{"formula": "copper solute at the Σ5 (310)[001] coincidence-site-lattice symmetric tilt boundary in bcc tantalum", "case": "1.04 nm² per solute atom", "xc": "RPBE", "remark": "the same calculation in r2SCAN missed its lab check", "impurity segregation energy from substitutional solution in bulk tantalum, energetically most favourable site (negative if bound) [eV]": -0.73}
{"formula": "wurtzite GaN", "case": "Zn-F pair (Zn_Ga–F_i), q = 0", "xc": "DFT (r2SCAN)", "remark": "such values missed their lab check, which had only other elements", "initial-state ΔEB(Ga 2p) w.r.t. perfect crystal (one atom at r = 3.6 Å from defect center, higher-valued of 2 site types at this r) [eV]": -0.05}
{"formula": "h-BN", "case": "Al-O pair (Al_B–O_N), at the measured lattice, charge 0, spin 1/2, about Cs symmetry, nucleus: B with 3 N at 1.47 to 1.51 Å, with the most spin", "xc": "PBEsol on HSE06 geometries", "isotropic component of the boron-11 hyperfine interaction [MHz]": 21.5, "A_dip(¹¹B) (A∥ = A_iso + 2A_dip) [MHz]": 16.3, "e²qQ/h for ¹¹B [MHz]": 1.56, "local spin population from Voronoi analysis [electrons]": 0.265}
{"formula": "gaseous As(NH2)(OtBu)2", "case": "name: aminobis(tert-butoxy)arsine", "xc": "binary-encounter-Bethe (BEB) theory on Hartree-Fock orbitals with an ωB97M-V threshold", "remark": "this method missed its lab check", "σ_max (total electron-impact ionization) [Å²]": 29.2}
{"formula": "the gas-phase dissociative ionization e⁻ + InCl2(hfac) → InCl2⁺ + hfac + 2 e⁻", "case": "hfac: hexafluoroacetylacetonato", "xc": "B2GP-PLYP-D3(BJ)//ωB97X-D3(BJ)", "remark": "not checked against measurements", "thermodynamic threshold (T = 0 K) [eV]": 12.09}
{"formula": "H-decorated V_Si near the SiO2/polar-face 4H-SiC interface", "case": "0.7 Å deep in 4H-SiC, interface 1, Si-face (0001) 4H-SiC/SiO2", "xc": "DFT (r2SCAN)", "remark": "one site in one model; includes a wider rearrangement of the stack; a broken-symmetry spin state; the same calculation in HSE06 missed its lab check", "position of the 0/-1 charge transition level relative to the valence-band maximum of 4H-SiC [eV]": 1.00}
{"formula": "reaction Mo(PhEt)2* → Mo(PhEt)* + PhEt* on Mo(110) precovered with 4.6 NH per nm²", "case": "1.75 nm² cell, PhEt: ethylbenzene", "xc": "harmonic transition-state theory on optB88-vdW//rev-vdW-DF2", "remark": "the same calculation in rev-vdW-DF2 missed its lab check on clean surfaces' barriers; the path may rise further; only an estimate, as no saddle converged; may be too fast, as any rise to the separated fragments isn't counted", "200 °C forward rate constant, log10(k/s⁻¹)": 0.5, "300 °C forward rate constant, log10(k/s⁻¹)": 2.6, "400 °C forward rate constant, log10(k/s⁻¹)": 4.0}
{"formula": "non-crystalline In-Zn oxide of metal composition In:Zn = 2:1", "case": "In atom (bonded to 5 O; 3.93 Å from the defect) at an O vacancy (charge +2; the missing O was bonded to 2 In and 2 Zn; nearest metals Zn at 2.0 Å, In at 2.2 Å, Zn at 2.3 Å, In at 2.4 Å and In at 3.6 Å)", "xc": "LAK on r2SCAN geometries", "remark": "such values missed their lab check, which had only other elements; a learned potential made the glass; includes a lasting rearrangement of the glass", "¹¹⁵In quadrupolar coupling constant C_Q [MHz]": 164}
{"formula": "adsorbed CH3OH on chd-precovered (1.9 nm⁻²) Ru(0001)", "case": "1.59 nm² cell, chd: 1,3-cyclohexadiene", "xc": "rev-vdW-DF2", "remark": "this method missed its lab check on clean surfaces; the clean surface's cell may differ in width", "change in E_ads with respect to the pristine surface (positive = less strongly bound) [eV]": 0.09}
{"formula": "(101) surface of α-cristobalite SiO2 with 4.9 Q³ silanols/nm²", "case": "band of the bend of OH bonded to Si (mixed with the rock of CH3 bonded to C; antisymmetric N-C stretch of CH2 bonded to C and N; the higher in wavenumber of 2 such; one mode per cell) at the reacting site after the step O-SiMe3* + SiH2(NEt2)2 → O-SiH2(NEt2)* + SiMe3(NEt2) (earlier: SiMe3(NMe2) binds at O-H and loses NMe2 as HNMe2), in-plane cell area of 1.6 nm²", "xc": "rev-vdW-DF2", "remark": "such values missed their lab check in r2SCAN+rVV10; the product may have lower forms", "wave number (harmonic) [cm^-1]": 1057}
{"formula": "I elimination from adsorbed SiBr2I2 to adsorbed SiBr2I on Si-terminated ZrSi2(021) (lattice axes c < a < b)", "xc": "optB88-vdW//rev-vdW-DF2", "remark": "not checked against measurements", "ΔE_rxn (species adsorbed separately) [eV]": -1.65}
{"formula": "β-Si3N4(0001) with 6.0 NH2 and 6.0 NH per nm²", "case": "band of the N-H stretch of hydrogen-bonded NH bonded to two Si (one mode per cell) at the reacting site after the step N-H* + B2H6 → N-B2H5* + H2, 1.5 nm² cell", "xc": "r2SCAN+rVV10", "remark": "the product may have lower forms", "d_avg of the bonds involved in the stretching mode [Å]": 1.026, "Cartesian IFC between the bonded atoms in the bond direction [eV/Å²]": 36.3, "hydrogen-bonding distance r(H···N) [Å]": 2.14}
{"formula": "single Nb adatom on a MoTe2 monolayer", "xc": "transition-state theory on PBEsol with r2SCAN+rVV10's prefactor", "remark": "the same calculation in r2SCAN+rVV10 missed its lab check on barriers; a closer site of lower spin may have been missed; the adatom is metastable, as it's lower once it enters or rearranges the surface", "adatom hop rate per path along the easy diffusion direction at 25 °C [s⁻¹]": 79, "adatom hop rate per path along the easy diffusion direction at 100 °C [s⁻¹]": 13000, "adatom hop rate per path along the easy diffusion direction at 250 °C [s⁻¹]": 4.1e+06, "adatom hop rate per path along the easy diffusion direction at 400 °C [s⁻¹]": 1e+08}
{"formula": "added Y atom in a-Ta2O5", "case": "εF = Eg/2, referenced to the VBM", "xc": "DD-PBE0 on r2SCAN geometries", "remark": "not checked against measurements; a learned potential made the glass", "most stable charge state [e]": 3}
{"formula": "cubic Y2O3", "sg": "Ia-3", "case": "F on O's site next to Si on Y's site, charge +2, C1 symmetry, local vibrational mode: the 2nd highest of 4", "xc": "DFT (r2SCAN)", "kinetic energy distribution (KED) fraction for the Si atom in the defect": 0.46, "KE(O)/KE(mode) for O at 1.69 Å from defect Si (maximum over 3 such atoms)": 0.24, "fractional contribution to the mode's kinetic energy from the 2nd largest contributor of 3 oxygen atoms 1.69 Å from the defect's silicon": 0.12, "fraction of the mode's kinetic energy on an O atom 1.69 Å from the defect's Si (3rd largest fraction among 3 such atoms)": 0.06, "mode kinetic energy fraction on O at 1.68 Å from the defect's Si": 0.05, "angle of the mode eigenvector to a ⟨111⟩ axis at the defect's silicon atom [deg]": 11}
{"formula": "gas–solid reaction 5 MoI4(g) + 3 SiHCl3(g) + 3 H2(g) → Mo5Si3(s) + 10 I2(g) + 9 HCl(g)", "xc": "optB88-vdW//rev-vdW-DF2", "remark": "this method missed its lab check, putting depositions too far uphill", "reaction energy (electronic) [eV]": 10.40, "ΔrG at 200 °C, pi = 1 bar for every gas [eV]": 5.96, "ΔrG at 300 °C, pi = 1 bar for every gas [eV]": 5.08, "ΔrG at 400 °C, pi = 1 bar for every gas [eV]": 4.21}